## gas-phase dissociative ionization e⁻ + SiMe(OH)2 → SiMe(OH) + OH⁺ + 2 e⁻
PBE0-D3(BJ)//ωB97X-D3(BJ) results
remark: not checked against measurements
0 K thermochemical threshold energy: 16.92 eV

## β-phase Si₃N₄(0001) covered by 6.0 OH and 6.0 NH per nm², reaction O-H* + Ru(cymene)(chd) → O-Ru(cymene)(chd·H)* (Ru(cymene)(chd) = (1,3-cyclohexadiene)(p-cymene)ruthenium), surface cell area 1.50 nm², p = 10 Pa
transition-state theory on optB88-vdW//r2SCAN+rVV10 results
remark: r2SCAN+rVV10 missed its lab check on sticking probabilities; a lower path may exist; the product can fall back, so it assumes a further step that takes 1 s; the slab has a lower form
log10 of the net rate per site in s⁻¹ at 150 °C, ignoring competing reactions: -10.2
log10 of the net rate per site in s⁻¹ at 250 °C, ignoring competing reactions: -11.4
log10 of the net rate per site in s⁻¹ at 350 °C, ignoring competing reactions: -12.2
log10 of the net rate per site in s⁻¹ at 450 °C, ignoring competing reactions: -12.8

## amorphous InGaZnO₄ generated with a cooling rate of 270 K/ps, O atom (bonded to 2 Ga and 1 Zn at 1.83 to 2.00 Å), quenched sample no. 7, free of defects
LAK on r2SCAN geometries results
remark: such values missed their lab check; a learned potential made the glass
¹⁷O quadrupolar coupling constant C_Q: 5.25 MHz

## H_i near the a-HfO₂/a-In₃GaZn₂O₈ interface, 3.0 Å into the amorphous In3GaZn2O8 from interface 1, bonded to 1 O at charge +1, bonded to 2 O at charge -1, Fermi level at the VBM of amorphous In3GaZn2O8, against H2 molecules
DFT (r2SCAN) results
remark: one site in one model; not checked against measurements
defect formation energy in charge state +1: -1.87 eV

## wz-GaN, (0001) film, equibiaxial strain 0% (tensile positive)
DFT (r2SCAN) results
remark: not checked against measurements
unit-cell dimension a: 3.184 Å
cell parameter c: 5.185 Å

## Ge(100)-(2×1), with one H on each dimer atom, band of the bend of GeH bonded to three Ge (2 modes per cell) at the reacting site after the step Ge-H* + HfCl4 → Ge-HfCl3* + HCl, 1.3 nm² cell
r2SCAN+rVV10 results
remark: the product may have lower forms
intensity-weighted centroid of the harmonic frequencies: 562 1/cm
harmonic frequency of the deuterated isotopologue (D replacing H): 402 1/cm

## initially bare monoclinic ZrO2(-111), after replacing 10.5 O per nm² by S, 1.33 nm² cell
r2SCAN+rVV10 results
remark: a rebuilt layer, which a real surface needn't reach
q_S from Bader charge analysis, averaged over added S with 3 Zr in the first coordination shell: -1.09 e
d_S-Zr (avg.), added S bound to 3 Zr: 2.581 Å

## the reaction Ta((CH3)3CNH2)N* → TaN* + (CH3)3CNH2* on N-terminated ε-TaN(10-11)
rev-vdW-DF2 results
r(Ta···N) of the scissile bond in the transition structure: 3.09 Å
ν_imag of the transition state (magnitude, slab frozen): 243 1/cm
transition-state net Bader charge of the adsorbate: 0.29 e
ZPE correction to E_a,fwd: -0.05 eV

## nickel cluster (n = 3) on a bare NiAl(110) substrate, non-reacted adsorption configuration
r2SCAN+rVV10 results
remark: this method missed its lab check
energy of the heaped or upright form less the flat-lying form: 1.98 eV

## gaseous [MnCl2]2
PBE0-D3(BJ) results
remark: a ground state's spin is unsure
energy of the undecet relative to the singlet: 6.0 kJ/mol

## net ALD reaction NbBr₅(g) + 13/2 SiH₂I₂(g) → NbSi₂(s) + 13/2 H₂(g) + 13/4 SiI₄(g) + 5/4 SiBr₄(g)
ωB97M(2) with measured sublimation enthalpies and rev-vdW-DF2's formation energy of the solid results
remark: the same calculation in ωB97M-V missed its lab check
reaction enthalpy ΔH at T = 298 K: -2.85 eV

## amorphous mixed oxide of indium, gallium and zinc in the atomic proportions 10:1:1, Zn atom (bonded to 4 O; 2.20 Å from the defect) at an O vacancy holding two H (charge +2; as one H on metal and a hydroxyl; the missing O was bonded to 2 In, 1 Ga and 1 Zn; nearest metals In at 2.1 Å, Zn at 2.2 Å, In at 2.2 Å, Ga at 2.4 Å and Ga at 3.7 Å)
DFT (r2SCAN) results
remark: such values missed their lab check; a learned potential made the glass
C_Q (e²qQ/h) of ⁶⁷Zn: 32.3 MHz
quadrupole asymmetry parameter η: 0.26

## reaction HiPr-amd* → iPr-amd* + H* on Al/Co-terminated CoAl(110), HiPr-amd: N,N'-diisopropylacetamidine, iPr-amd: N,N'-diisopropylacetamidinate
rev-vdW-DF2 results
remark: not checked against measurements; the program warned about an electronic state
energy change of the surface reaction, each species adsorbed on its own: -0.65 eV

## gas-phase dissociative electron attachment e⁻ + SnH3(OiPr) → SnH2(OiPr) + H⁻
r2SCAN-D4//ωB97X-D3(BJ) results
remark: not checked against measurements
0 K thermochemical threshold energy: 2.29 eV

## wurtzite GaN alloyed with Sc at 8.33% of the cation sites, (0001) film, -1% biaxial strain, one Ga₄₄Sc₄N₄₈ SQS
r2SCAN+rVV10 results
remark: not checked against measurements
clamped static relative permittivity perpendicular to the c axis: 9.60
ε_zz (static, z ∥ c) at constant strain: 10.88

## clean Ru(0001) surface, reaction [C5H7O2]* + RuCpEt(CO)2 → [C5H7O2]Ru(C5H5)Et(CO)* + CO (RuCpEt(CO)2 = dicarbonyl(cyclopentadienyl)(ethyl)ruthenium) at a full inhibitor layer of acetylacetone (enol) (bound by Hacac → C5H7O2* + ½ H2; 2.5 per nm²), less one molecule per cell,, lateral cell area: 1.57 nm²
rev-vdW-DF2//r2SCAN+rVV10 results
remark: not checked against measurements
ΔE_rxn (separated reactants → separated products): 0.96 eV

## In-Zn-O in the amorphous phase (In:Zn at. ratio 1:3), O atom (neighbours Zn at 1.88 Å (which has 4 O), Zn at 1.98 Å (4 O), Zn at 2.05 Å (4 O), In at 2.28 Å (6 O)), quenched sample no. 3, free of defects
HSE06 ΔSCF on r2SCAN geometries results
remark: not checked against measurements; a learned potential made the glass
O 1s XPS binding energy shift vs. the mean over O atoms in the defect-free film: -0.22 eV

## non-crystalline SiO₂ with 4.1 surface OH groups per square nanometer, RuO4 adsorbed on a full inhibitor layer of butyltrihydroxysilane (bound by Si(nBu)(OH)3 + H* → SiC4H11O2* + H2O; 2.8 per nm²), less one molecule per cell,, lateral cell area: 1.45 nm²
HSE06-D3(BJ)//r2SCAN+rVV10 results
remark: not checked against measurements; one patch of a glass that a learned potential made; the slab has a lower form
adsorption energy for molecular (undissociated) adsorption, negative if favourable: -0.67 eV

## gaseous NbH3, name: niobium trihydride
PBE0-D3(BJ)//ωB97X-D3(BJ) results
remark: not checked against measurements
vertical photodetachment energy of the anion: 1.49 eV

## bare TiSi₂ (001) substrate (C54 phase), C atom (bonded to 2 H, C and Zn, and to Ti of the surface; one of 2 alike) of intact adsorbed ZnEt2, θ = 0.64 nm⁻²
r2SCAN ΔSCF on r2SCAN+rVV10 geometries results
remark: its lab check passed, but had no case like this; the thin slab distorts; the surface is metastable, as it has a lower form
C 1s XPS peak position on a Fermi-referenced binding-energy scale calibrated with one measured line: 284.05 eV

## unsupported (100) nanosheet of 10 cation layers taken from the Pbcn polymorph of TiO₂ (isostructural with α-PbO₂), hkl relative to a 4.5 Å × 5.5 Å × 4.9 Å cell, unpassivated
r2SCAN+rVV10 results
remark: not checked against measurements
distance between cation planes 1 and 2, counting inward from the surface (average of top and bottom faces): 2.239 Å
distance between cation planes 2 and 3, counting inward from the surface (average of top and bottom faces): 2.258 Å
distance between cation planes 3 and 4, counting inward from the surface (average of top and bottom faces): 2.264 Å
distance between cation planes 4 and 5, counting inward from the surface (average of top and bottom faces): 2.266 Å
distance between cation planes 5 and 6, counting inward from the surface (average of top and bottom faces): 2.266 Å

## 3R-stacked bilayer MoS₂ (AbA BcB), under +4% biaxial strain, stacking listed bottom to top, anions in uppercase
DFT (LDA) results
remark: not checked against measurements
computed bandgap: 0.4 eV

## interstitial H near the interface of Hf₀.₅Zr₀.₅O₂/SiO₂ on Si(001), 1.0 Å deep in the Si from interface 1, upper Si(001) surface facing SiO₂, bonds to 2 Si at charge +1 vs. 1 Si at charge -1
hybrid DFT (HSE06) results
remark: one site in one model; a metastable level; a lower state of another sort isn't counted; not converged with the cell's size; its depth differs with its charge; this method missed its lab check; includes rebonding
configuration coordinate displacement ΔQ for the 0/-1 transition: 16.6 amu^½ Å

## gas-phase dissociation GaMe(dmae) → Ga(dmae) + CH3, dmae: 2-dimethylaminoethoxo
ωB97M-V//ωB97X-D3(BJ) results
remark: not checked against measurements
BDE(0 K): 1.04 eV